BEEF-vdW predicts that sodium at the vanadium position (7-fold site) in tetragonal V₅S₄ in I4/m (1 in every 15 substituted) (remark: doubtful: it includes the strain energy of another functional's geometry) has a substitution energy of 1.48 eV.